First-principles data

r²SCAN predicts that a neutral Zn-site vacancy in tetragonal Y2PtZn (P4/mmm, tetragonal) (32-site supercell, all Δμ = 0 relative to the elemental phases) (remark: doubtful: it includes the strain energy of another functional's geometry) has an E_f of 1.23 eV.
PBE+D4 predicts that a neutral O-site vacancy in rhombohedral KCu3O2 (R-3m, rhombohedral) (24-site supercell, all Δμ = 0 relative to the elemental phases) (remark: doubtful: it includes the strain energy of another functional's geometry) has an E_f of 2.79 eV.
MACE-MPA-0 (machine-learned potential) gives a neutral Se vacancy in zinc-blende BeSe (F-43m) (32-atom cell, Be-rich) an E_f of 2.44 eV.
PET-OMat-S (machine-learned potential) predicts that a neutral As antisite on the Al site (next to 4 As) in orthorhombic ordered AlP0.25As0.75 (Pmm2, orthorhombic) (32-site supercell, all Δμ = 0 relative to the elemental phases) has an E_f of 2.15 eV.
SevenNet-l3i5 (machine-learned potential) gives a neutral Y antisite on the Lu site in tetragonal YLuB4C4 (P4/m, tetragonal) (40-site supercell, all Δμ = 0 relative to the elemental phases) an E_f of -0.09 eV.
LDA predicts that a neutral Ni antisite on the Co site in rhombohedral CoNiO3 (R-3, rhombohedral) (40-site supercell, all Δμ = 0 relative to the elemental phases) (remark: doubtful: it includes the strain energy of another functional's geometry) has an E_f of 0.81 eV.
r2SCAN+D4 predicts that a neutral Sb-site vacancy in rhombohedral diantimony trisulfide (Sb2S3) (R-3m, rhombohedral) (in-plane strain: -0.5% biaxial, plane: (0001), cell size: 35 atoms, μ_Sb at the Sb-rich limit) (remark: doubtful: it includes the strain energy of another functional's geometry) has an E_f of 1.36 eV.
MACE-MPA-0 (machine-learned potential) gives a neutral Sn antisite on the S site (next to 2 Sn and 1 Zr) in orthorhombic ZrSnS4 (Imma, orthorhombic) (24-site supercell, all Δμ = 0 relative to the elemental phases) an E_f of 0.32 eV.
GGA-PBE gives a neutral Sn-site vacancy (site 1 of 2) in rhombohedral LiSbSn2O6 (R3, rhombohedral) (30-site supercell, all Δμ = 0 relative to the elemental phases) (remark: doubtful) an E_f of 2.75 eV.
PW91 gives a neutral Nb-site vacancy (3-fold site) in hexagonal Nb3AlC2 (P6_3/mmc, hexagonal) (48-site supercell, all Δμ = 0 relative to the elemental phases) (remark: doubtful: it includes the strain energy of another functional's geometry) an E_f of 3.65 eV.
SCAN gives a neutral Pd interstitial in AuCu3-type LaPd3 (Pd-rich case, periodic cell with 32 atoms) (remark: doubtful: it includes the strain energy of another functional's geometry) an E_f of -0.38 eV.
optB88-vdW predicts that a neutral Se antisite on the S site in trigonal TaWSSe3 (P3m1, trigonal) (24-site supercell, all Δμ = 0 relative to the elemental phases) has an E_f of 0.59 eV.
r²SCAN gives neutral interstitial F in rhombohedral ordered Sc0.8In0.2N (R-3m, rhombohedral) (30-site supercell, all Δμ = 0 relative to the elemental phases) an E_f of 0.88 eV.
MACE-MPA-0+D3(BJ) (machine-learned potential) gives a neutral In-on-Sb antisite (next to 2 Ga and 2 In) in In5Ga2AlSb8 (Amm2) (32-atom cell, from the pure elements) an E_f of 0.91 eV.
r²SCAN gives a neutral O-site vacancy (site 2 of 3) in orthorhombic ditantalum pentoxide (Ta2O5) (Cmmm, orthorhombic) (in-plane strain: -1% biaxial, plane: (001), cell size: 28 atoms, μ_Ta at the Ta-rich limit) (remark: doubtful: it includes the strain energy of another functional's geometry) an E_f of 1.77 eV.
revTPSS gives a neutral O-site vacancy (site 2 of 4) in orthorhombic Sn2GeSiO8 (Cmm2, orthorhombic) (24-site supercell, all Δμ = 0 relative to the elemental phases) (remark: doubtful: it includes the strain energy of another functional's geometry) an E_f of 4.04 eV.